Calculated properties

We ran DFT-r2SCAN on an In atom (bonded to 6 O; 3.51 Å from the defect) at an O vacancy holding one H (charge +1; as H on metal; the missing O was bonded to 4 In; nearest metals In at 2.0 Å, In at 2.2 Å, In at 2.3 Å, In at 2.6 Å and In at 3.6 Å) in amorphous oxide of In and Ga in the atomic ratio 2:1 (remark: not checked against measurements; a learned potential made the glass; without the cell's charged background, about 0.2 eV higher per unit of positive charge; with the core hole its sign may differ) and found that its initial-state chemical shift of the In 1s binding energy from its mean in the defect-free film is -0.32 eV and its initial-state In 1s core-level binding energy shift relative to the same atom in the defect-free structure is -0.05 eV.